First-principles data

Formula	Space group	observed	Functional	Remark	Result
Zr5In4Ga	No. 123	-	r2SCAN	-	average partial charge on zirconium by Bader partitioning 0.90 e; average partial charge on indium by Bader partitioning -0.86 e; average partial charge on gallium by Bader partitioning -1.09 e
C28H22N2Nd2O18	P-1	-	HSE06	4f levels left out	theoretical band-gap energy 4.08 eV
lepidocrocite (FeO(OH))	No. 36	FeO(OH) (α (goethite), Pnma): ordered moment = 4 μB (for Fe)	HSE06	-	largest magnitude of the magnetisation integrated over one Fe-centred atomic sphere 4.02 μB; largest magnitude of the magnetisation integrated over one O-centred atomic sphere 0.18 μB
Sr6Rh2Pt	No. 162	-	r2SCAN	-	volume per atom 36.1 Å³ per atom
Ga2Te2IBr	Cm	-	r²SCAN+rVV10	-	hole effective mass along [010] 0.55 m0; hole mass mh at 20 degrees from [101] 1.4 m0; hole mass mh at 23 degrees from [10−1] 2.3 m0
Rb2SrPu3O12	No. 2	-	r²SCAN shifted to the HSE06 gap	-	absorption threshold for vertical transitions at α = 1 μm⁻¹ 2.81 eV; theoretical E_onset − Eg 0.08 eV; absorption threshold for vertical transitions at α = 10 μm⁻¹ 3.61 eV; coefficient of direct absorption for 589 nm light 0.00 per μm; photovoltaic efficiency limit of a 0.5 μm film from direct optical transitions 6.1 %
Ir5Al6	No. 71	-	r2SCAN	-	C11 391 GPa; C12 133 GPa; C13 121 GPa; C22 420 GPa; C23 131 GPa; C33 363 GPa
MnIn2PaO6	No. 146	-	HSE06	-	largest magnitude of the magnetisation integrated over one Mn-centred atomic sphere 4.29 μB; largest magnitude of the magnetisation integrated over one Pa-centred atomic sphere 0.77 μB
BiP4O12	No. 15	-	r²SCAN shifted to the HSE06 gap	-	b-axis refractive index at 589 nm 1.51; 589 nm refractive index for polarization 5° off the c-axis 1.25; index of refraction at 589 nm approximately perpendicular to the bc-plane 1.96
LaP	P63/mmc	LaP (NaCl type, Fm-3m): formation enthalpy = -72.2 kcal/mol	r²SCAN+rVV10	-	heat of formation -1.71 eV/atom
Na2Mn(AsO4)(CO3)	P21/m	-	r²SCAN+U	-	volume per atom 13.3 Å³ per atom
La3Ag2In	No. 123	-	r2SCAN	-	average partial charge on lanthanum by Bader partitioning 1.27 e; average partial charge on silver by Bader partitioning -1.29 e; average partial charge on indium by Bader partitioning -1.23 e
Pd5Au4Al4	I4/m	-	r2SCAN	-	bare intraband plasma frequency ħω_p 5.41 eV; lowest principal unscreened plasma frequency 5.08 eV; lowest plasmon energy ħω_pl 15.84 eV; −ε′/ε″ (633 nm) 0.59; absorptance averaged over the solar spectrum in the opaque limit 33 %; T_lum (film thickness 10 nm) 31 %
Sr3EuRhO6	R-3c	-	r2SCAN	-	theoretical min. direct gap 0.41 eV
RbRhNpSe3	No. 11	-	r²SCAN+rVV10	-	density of states at the Fermi energy 0.32 per eV per atom
Ca11Mn2N10	No. 8	-	r2SCAN	-	shortest Mn–N bond length 1.66 angstrom; shortest Ca–N bond length 2.30 angstrom
Li2CoGeS4	Pc	Li2CoGeS4 (orthorhombic): density = 2.872 g/cm³ (calculated from X-ray cell)	r2SCAN	-	shear modulus 21.2 GPa; Young modulus 55.0 GPa; Poisson's ratio σ 0.30; D_calc 2.86 g/cm3; hydrostatic bulk modulus 45.4 GPa; universal anisotropy index A^U 0.24
Pd2SI2	I41/amd	-	r²SCAN+rVV10	-	volume per atom 29.8 Å³ per atom
SrGa2B2O7	Cmcm	-	r2SCAN	-	Vzz(Sr) 5.68 ×10²¹ V/m²; quadrupole asymmetry parameter for strontium 0.81; magnitude of e²qQ/h at the Sr site 41.9 MHz; highest Sr NQR frequency 6.60 MHz; Vzz(Ga) 3.48 ×10²¹ V/m²; quadrupole asymmetry parameter for gallium 0.54
Ra2Sr2Sb2O	No. 139	-	r²SCAN+rVV10	-	shortest Sr–O bond length 2.56 angstrom; shortest Ra–O bond length 3.06 angstrom; shortest Sr–Sb bond length 3.48 angstrom
YSbOSe2	No. 129	-	r²SCAN+rVV10	-	volume per atom 22.3 Å³ per atom
Nb6RhGa	No. 200	-	r2SCAN	-	number of 4p electrons per gallium atom in filled states 2.3; band center ε_4p − EF of occupied Ga states -3.02 eV
RbLiMnI4	No. 82	-	r²SCAN+U+rVV10	-	magnetic moment per atom 0.00 μB/atom
Mg5Rh	No. 12	-	r2SCAN	-	plasma frequency 5.13 eV; r.m.s. Fermi speed 7.87 ×10⁵ m/s; product of resistivity and mean free path 15.5 ×10⁻¹⁶ Ω m²; lowest plasma frequency ωp 4.31 eV; maximum Drude plasma frequency 6.06 eV; figure of merit ρλ along the optimal transport axis 11.7 ×10⁻¹⁶ Ω m²
NaBaScSi2O7	P21/m	-	r²SCAN with spin–orbit coupling	-	electronic band gap at the r2SCAN+SOC level 5.37 eV
Y2Fe2Rh2IrB4	No. 69	-	r2SCAN	-	ρλ along the worst axis 36.1 ×10⁻¹⁶ Ω m²
Ni3Pt	No. 139	Ni0.75Pt0.25 (alloy): saturation moment per atom = 0.44 μB	r2SCAN	-	magnetic moment per atom 0.70 μB/atom
SrYPt2Zn2	No. 164	-	r2SCAN	-	heat of formation -0.89 eV/atom
Ta2O5	No. 8	-	r2SCAN	-	density-of-states mass of conduction electrons 4.8 m0; conduction band effective density of states Nc at 300 K 2.6e+20 cm⁻³; splitting between the lowest and second-lowest conduction bands 0.30 eV; effective mass of a hole (m*h) 3.3 m0; valence band DOS mass 5.1 m0; effective density of states at the valence band edge at 300 K 2.8e+20 cm⁻³
Bi2TeSeBr2	No. 156	-	HSE06	-	theoretical min. direct gap 1.60 eV; theoretical band gap in the presence of spin-orbit coupling 0.57 eV; theoretical Eg^dir (with SOC) 0.58 eV
Y3Rh8Bi	No. 160	-	r2SCAN	-	shear modulus 54.2 GPa; Young modulus 146 GPa; Poisson's ratio σ 0.35; D_calc 10.2 g/cm3; hydrostatic bulk modulus 163 GPa; universal anisotropy index A^U 0.11
CsGdO2	No. 166	-	r2SCAN	-	hole effective mass mh* in the (001) plane 5.9 m0; hole eff. mass (c direction) 8.2 m0